We ran transition-state theory on r2SCAN+rVV10 (no better than guessing on published processes) on the initial uptake of tetrakis(tert-butoxo)hafnium after the inhibitor pyridine (100 Pa; a layer with a one-molecule gap in each cell wherever it stays) on adsorbate-free Cu(111) against non-crystalline Si3N4 with 4.3 NH2 and 4.3 NH per square nanometre (gas-phase precursor at a pressure of 10 Pa) (remark: this method missed its lab check on sticking probabilities; first steps on ideal surfaces, not a film's selectivity; one patch of a glass that a learned potential made; the slab has a lower form; this approach missed its lab check on selectivity; uptake on Cu(111) is rough) and found that its base-10 logarithm of the uptake rate on Cu(111) relative to Si3N4 at 150 °C is -17.1 and its base-10 logarithm of the uptake rate on Cu(111) relative to Si3N4 at 250 °C is -14.3.